Simulation summary

* amorphous InGaZnO4 (cooled at 3 K/ps), hydroxyl's O at interstitial H (charge +1): r²SCAN with a full core hole (remark: such values missed their lab check; a learned potential made the glass; some sites include a lasting rearrangement of the glass) shift of the centroid of the O K-edge absorption (relative to the same atom without the defect, mean over 33 sites) 0.94 eV, shift of the centroid of the O K-edge absorption (relative to the same atom without the defect, lowest of 33 sites) 0.45 eV, shift of the centroid of the O K-edge absorption (relative to the same atom without the defect, highest of 33 sites) 1.32 eV, scatter (1σ) of the shift of the centroid of the O K-edge absorption (over 33 sites) 0.24 eV, shift of the centroid of the O K-edge absorption (relative to the same atom without the defect, mean over the 3 sites where it's bonded to 2 In) 0.99 eV, shift of the centroid of the O K-edge absorption (relative to the same atom without the defect, mean over the 5 sites where it's bonded to 2 In and 1 Zn) 0.83 eV